Within r²SCAN+U, the (01-12) MgMnTi2O6 surface (R3) is found to have a surface energy of 1.27 J/m2.
Within r2SCAN meta-GGA, the (012) HfSnO4 surface (P2_12_12) is found to have a surface energy of 1.60 J/m2.
the (001) Fe2Ni3Cu surface (Cmmm) was studied in r2SCAN meta-GGA, where its surface energy equals 2.32 J/m2.
Within r2SCAN meta-GGA, the (30-2) OsSi2S2 surface (P2_1/c) is found to have a surface energy of 1.19 J/m2.
the (0001) Zr3SeS5 surface (P31m) was studied in r²SCAN+rVV10, where its surface energy equals 0.15 J/m2.
The (201) surface of (SF3)(BF4) (P213) was studied in r²SCAN+rVV10 (remark: perhaps lowered by a distortion), where its surface energy equals 0.16 J/m2.
Within r2SCAN meta-GGA, the (010) surface of Ir2Pt3P10 (Pc) is found to have a surface energy of 1.70 J/m2.
Within r2SCAN meta-GGA, the (112) LiSr2AlBi2H2 surface (P-4m2) is found to have a surface energy of 0.57 J/m2.
Within r²SCAN+rVV10, the (101) GaAl2Sb3 surface (Cc) is found to have a surface energy of 0.74 J/m2.
The (11-20) surface of LuCuO2 (P63/mmc) was studied in r2SCAN meta-GGA, where its surface energy equals 1.19 J/m2.
Within DFT (PBEsol), the (20-21) TiWAs2 surface (P-6m2) is found to have a surface energy of 1.93 J/m2.
The (111) surface of K3As4OBr2Cl4F7 (P1) was studied in r2SCAN meta-GGA (remark: may be polar), where its surface energy equals 0.16 J/m2.
The (001) surface of Zr3CuAu5 (I4mm) was studied in r2SCAN meta-GGA, where its surface energy equals 1.62 J/m2.
The (013) surface of WTc2H (Immm) was studied in r²SCAN+rVV10, where its surface energy equals 2.71 J/m2.
Within r2SCAN meta-GGA, the (101) Na2BiSbSe4 surface (Cm) is found to have a surface energy of 0.28 J/m2.
Within r2SCAN meta-GGA, the (0001) NaNi6O12 surface (P-31m) is found to have a surface energy of 0.02 J/m2.